Calculated properties

perovskite-type SrTiO₃ in which barium replaces 3 of the strontium atoms in 4 formula units (lowest arrangement found, (111) film at +2% biaxial strain, space group Pm, pseudocubic axes a ≤ b ≤ c) was studied in r²SCAN+rVV10 (remark: not checked against measurements; for one orientation of the dopants; omits the quantum motion that keeps real SrTiO3 non-polar; includes local shifts around the defects), where its polar displacement parallel to a averaged over titanium sites equals 0.124 Å, its mean Ti polar displacement along the b axis equals 0.125 Å and its mean Ti polar displacement along the c axis equals 0.125 Å. Hf(HN(CH3)2)(N(CH3)2)2(NH) adsorbed on Hf/N-terminated HfN(100) was studied in rev-vdW-DF2 (remark: the program warned about an electronic state), where its net Bader charge of the adsorbate equals -0.62 e, its ΔΦ_ads at an area of 1.54 nm² per adsorbate equals -0.84 eV and its highest harmonic vibrational frequency of the adsorbate equals 3416 cm-1. An O atom (bonded to 2 Ga and 2 Zn; 3.60 Å from the defect) at interstitial H (charge -1; as a hydroxyl; nearest metals Zn at 2.5 Å, In at 2.5 Å, In at 2.7 Å, Zn at 2.7 Å and Zn at 2.8 Å) in amorphous InGaZnO4 (cooled at 270 K/ps) was studied in r²SCAN (remark: such values missed their lab check; a learned potential made the glass; the structure isn't a minimum in HSE06; it may ionize in a larger cell; metals trap two of the electrons, and in HSE06 such forms are almost never as stable as charge +1; includes a lasting rearrangement of the glass), where its ¹⁷O quadrupolar coupling constant C_Q equals 2.55 MHz and its η (EFG) equals 0.62. An inhibitor layer of butylamine (bound by BuNH2 → C4H10N* + ½ H2) on Cu(111) (clean surface) (grafting density 0.7 molecules/nm², 1.48 nm² simulation cell) was studied in r²SCAN+rVV10, where its workfunction equals 4.44 eV. An inhibitor layer of butanoic acid (bound by nPrCOOH + OH* → C4H7O2* + H2O) on a-SiO₂ with an OH site density of 4.1 sites/nm² (1.45 nm² surface unit cell) was studied in rev-vdW-DF2//r²SCAN+rVV10 (remark: r2SCAN+rVV10 missed its lab check on layers' densities and losses; one patch of a glass that a learned potential made; the slab has a lower form), where its differential reaction energy per molecule between coverages of 0 and 0.7 nm⁻² equals -0.31 eV, its differential reaction energy per molecule between coverages of 0.7 and 1.4 nm⁻² equals 0.03 eV, its differential reaction energy per molecule between coverages of 1.4 and 2.1 nm⁻² equals 0.19 eV, its differential reaction energy per molecule between coverages of 2.1 and 2.8 nm⁻² equals -0.04 eV, its differential reaction energy per molecule between coverages of 2.8 and 3.4 nm⁻² equals 0.19 eV and its differential reaction energy per molecule between coverages of 3.4 and 4.1 nm⁻² equals 0.52 eV. Within LDA on r²SCAN+rVV10 geometries, a free-standing brookite TiO₂ nanosheet with (100) faces and 6 cation layers (1 oxygen per 28 Å² of each face exchanged for 2 fluorine apiece, indices for lattice parameters 9.2, 5.4 and 5.1 Å) (remark: not checked against measurements) is found to have a specific surface energy (mean of both faces, relative to the crystal and free HF and H2O at 0 K) of 0.19 J m-2, a formation energy of the F-substituted slab from the clean slab and HF with loss of H₂O, per O replaced by 2 F (negative if favourable) of -1.772 eV and a magnitude of the vacuum potential step across the slab of 0.00 eV. Within DD-PBE0, interstitial H in amorphous In-Ga-Zn-O with an In:Ga:Zn atomic ratio of 1:1:2 (averaged across samples) (remark: a learned potential made the glass; not checked against measurements; some of its traps are shallow in r2SCAN, and may ionise in a larger cell) is found to have an E_c − E(+1/-1), lowest-energy site for each charge state of -0.09 eV. Within rev-vdW-DF2, Co(iPr-amd)2 adsorbed on Si-terminated CoSi2(111) precovered with 16.1 Si per nm² (1.49 nm² cell, iPr-amd: N,N'-diisopropylacetamidinate) is found to have a shortest Co-Si distance (adsorbate Co, surface Si) of 2.59 Å, a longest intra-adsorbate C-C bond length of 1.54 Å, a longest intra-adsorbate Co-N bond length of 1.97 Å and a longest intra-adsorbate C-N bond length of 1.47 Å. Within CCSD(T)//ωB97X-D3(BJ), the gas-phase dissociative ionization e⁻ + InH2(OSiMe3) → InH(OSiMe3)⁺ + H + 2 e⁻ (remark: not checked against measurements) is found to have a 0 K thermochemical threshold energy of 9.72 eV. Ga at the Ta position paired with a vacancy on the Ta sublattice in WC-type TaN (in the lowest-energy configuration along its migration path) was studied in RPBE (remark: a rival form or path lies close; not checked against measurements), where its algebraically smallest eigenvalue of P_ij, the elastic dipole tensor (positive if the crystal expands) equals -18.4 eV, its P_2, elastic dipole tensor eigenvalue with P_1 ≤ P_2 ≤ P_3 (positive for expansion) equals -3.0 eV and its highest principal component of the elastic dipole tensor, P_max (positive for expansion of the host) equals 2.7 eV. interstitial C near the interface of SiO2 on 4H-SiC(11-20) (2.2 Å into the amorphous SiO2 from interface 1, bonded to 1 O + 1 Si at charge +2, bonded to 1 O + 2 Si at charge -2) was studied in HSE (remark: one site in one model; shallow levels aren't counted; includes a wider rearrangement of the stack), where its stable charge state at the VBM of 4H-SiC equals 1 e and its equilibrium charge state at E_F = E_C in 4H-SiC equals 0.00 e. Within transition-state theory on RPBE//r²SCAN+rVV10, the reaction H2S → SH* + H* (dissociative adsorption) on Ru(0001), with a quarter layer of O in hcp hollows (2×2) (1.01 nm² cell) (remark: r2SCAN+rVV10 missed its lab check on barriers) is found to have a log k (base 10, s⁻¹) referenced to the adsorbed state, T = 100 °C of 8.1, a log k (base 10, s⁻¹) referenced to the adsorbed state, T = 200 °C of 9.1, a log k (base 10, s⁻¹) referenced to the adsorbed state, T = 300 °C of 9.8 and a log k (base 10, s⁻¹) referenced to the adsorbed state, T = 400 °C of 10.3.